DFT results

With PBEsol ΔSCF on r2SCAN+rVV10 geometries, we obtain for a surface Ga atom (bonded to 3 O, and to C of the adsorbate; 0.1 Å above the adsorbate-free surface's top heavy atom) beside reacted GaMe3 (split into C2H6Ga (on O) and CH3 (on Ga)) on clean (010) surface of β-Ga2O3 (adsorbed at an areal density of 0.73/nm²) (remark: its lab check passed, but had no case like this; the surface is metastable, as it has a lower form; its calibration, in a metal, may not carry over; other products may be lower) a core-level Ga 2p3/2 binding energy (from the vacuum level of the adsorbate-free surface, calibrated to one measured line) of 1122.51 eV.
Calculations on a surface Ga atom (bonded to 3 N, and to F of the adsorbate; 0.1 Å below the adsorbate-free surface's top heavy atom; Ga-N 1.83 to 1.93 Å, Ga-adsorbate F 1.98 Å) beside intact adsorbed WF6 on bare GaN(10-10) (coverage 1.01 per nm²) with HSE06 ΔSCF on r2SCAN+rVV10 geometries (remark: its lab check passed, but had no case like this; partly dissociated, with a bond stretched by over 18%; its calibration, in a metal, may not carry over) yield a core-level Ga 2p3/2 binding energy (from the vacuum level of the adsorbate-free surface, calibrated to one measured line) of 1122.09 eV.